Calculated properties

formula & symmetry & case & functional & remark & result \\
\hline
trigonal CaPt$_{2}$O$_{6}$ & No. 162 & - & r2SCAN meta-GGA & - & log moment slope with log volume 0.01; hydrostatic bulk modulus 93.0 GPa \\
tetragonal Ca$_{2}$RhIr$_{3}$Ga$_{4}$ & No. 115 & 193Ir Mössbauer spectroscopy & r2SCAN meta-GGA & - & mean isomer shift against Ir metal 0.75 mm/s \\
Na3Eu3Bi2Sb & P-62m & - & r²SCAN+rVV10 & - & band centre from the valence band top (filled shells, Bi 6p) -2.05 eV; electrons per atom (filled shells, Sb 5s) 1.6; band centre from the valence band top (filled shells, Sb 5s) -9.08 eV; electrons per atom (filled shells, Sb 5p) 4.3; band centre from the valence band top (filled shells, Sb 5p) -2.15 eV \\
GaVO3 & Pnma & - & r²SCAN+U & - & energy above hull 109 meV/atom; density 5.63 g/cm³ \\
tetragonal Nb$_{5}$Au$_{4}$Si$_{4}$ & No. 87 & - & r2SCAN meta-GGA & metallic, and in good metals electrons carry most of the heat & bulk over shear modulus 2.73; longitudinal sound speed 5.01 km/s; transverse sound speed 2.49 km/s; mean sound speed 2.79 km/s; Debye temperature 327 K; minimum lattice thermal conductivity 0.86 W/(m K) \\
hexagonal Li$_{2}$Sb & No. 190 & - & r2SCAN meta-GGA & - & states at Fermi level with spin-orbit coupling 0.19 per eV per atom \\
monoclinic Cs$_{2}$PuBr$_{4}$Cl$_{2}$ & No. 12 & - & r²SCAN+U & - & mean Bader charge (Cs) 0.88 e; mean Bader charge (Pu) 2.17 e; mean Bader charge (Br) -0.64 e; mean Bader charge (Cl) -0.68 e \\
orthorhombic CuScSnS$_{3}$ & No. 36 & - & r2SCAN meta-GGA & - & hole mass (along c) 1.2 m_e; hole mass (along a) 1.5 m_e; hole mass (along b) 2.5 m_e \\